the rhombohedral K2O3Sn2 (01-12) surface (terminated by half a layer of K2O, with Sn2O2 beneath) was studied in r2SCAN, where its surface energy per unit area equals 0.6 J m⁻².
Within r2SCAN, the CoSi2Sm (110) surface (Cmcm) (Sm-terminated, with Si beneath) is found to have a surface energy per unit area of 1.6 J m⁻².
Within r2SCAN, the Ga4Sr (112) surface (I4/mmm) (Ga-terminated, with SrGa2 beneath) is found to have a surface energy per unit area of 0.7 J m⁻².
The (110) surface of MgCuSn (F-43m) (ending in MgCuSn over MgCuSn) was studied in r2SCAN, where its surface energy per unit area equals 1.0 J m⁻².
The (10-17) surface of layered LiRhO2 (R-3m) (ending in half a plane of Li over O) was studied in r2SCAN, where its surface energy per unit area equals 1.3 J m⁻².
the Ca2HfO4 (111) surface (Pbam) (terminated by 2 O, with CaO beneath) was studied in r2SCAN, where its surface energy per unit area equals 1.2 J m⁻².
Within r²SCAN+rVV10, the BiO3Sb (010) surface (Pnnm) (Bi-terminated, with O beneath) is found to have a surface energy per unit area of 0.2 J m⁻².
the Au2Ho (101) surface (I4/mmm) (Au-terminated, with Ho beneath) was studied in r2SCAN, where its surface energy per unit area equals 1.5 J m⁻².
Within r2SCAN, the (001) surface of CaAuGa6 (P4/mmm) (ending in half a plane of Au over 2 Ga) is found to have a surface energy per unit area of 1.0 J m⁻².
the H10Mg3Rb4 (001) surface (Cmce) (terminated by half a layer of H, with Mg beneath) was studied in r2SCAN, where its surface energy per unit area equals 0.3 J m⁻².
Within r2SCAN, the CuHf4Si4 (001) surface (C2/m) (terminated by half a layer of Cu, with HfSi beneath) is found to have a surface energy per unit area of 2.0 J m⁻².
the Bi4Pd4Sr3 (107) surface (Immm) (Pd-terminated, with Pd and 2 Bi beneath) was studied in r²SCAN+rVV10, where its surface energy per unit area equals 0.7 J m⁻².
the InRbS2 (110) surface (C2/c) (In-terminated, with 2 S and S beneath) was studied in r²SCAN+rVV10, where its surface energy per unit area equals 0.5 J m⁻².
the GaLaPt (101) surface (Pnma) (LaPt-terminated, with La beneath) was studied in r2SCAN, where its surface energy per unit area equals 0.9 J m⁻².
Within r2SCAN, the OZr3 (10-10) surface (R32) (OZr3-terminated, with OZr3 beneath) is found to have a surface energy per unit area of 1.9 J m⁻².
the AgAl3Sc3Si2 (10-10) surface (P-62m) (Sc-terminated, with Si beneath) was studied in r2SCAN, where its surface energy per unit area equals 1.3 J m⁻².